DFT results

At the SevenNet-0 (machine-learned potential) level, Fe7Co (space group Im-3m) (remark: without LO-TO splitting) shows a highest phonon wavenumber at q = 0 (without LO–TO splitting) of 307 cm⁻¹.
At the DFT-LDA level, chalcopyrite cadmium germanium phosphide (-3% (110) biaxial strain) (remark: without LO-TO splitting) shows a highest phonon wavenumber at q = 0 (without LO–TO splitting) of 407 cm⁻¹.